Calculated properties

When the gas-phase dissociation SbCl2(OSiMe3) → SbCl2 + OSiMe3 is calculated with PBE0-D3(BJ)//ωB97X-D3(BJ) (remark: not checked against measurements), the bond dissociation energy at 0 K is 3.72 eV.
We ran CCSD(T)//ωB97X-D3(BJ) on SiCl$_2$(tetrahydrofuran) → SiCl(tetrahydrofuran) + Cl• (gas phase) (thf: tetrahydrofuran) (remark: not checked against measurements) and found that its bond dissociation energy at 0 K is 4.43 eV.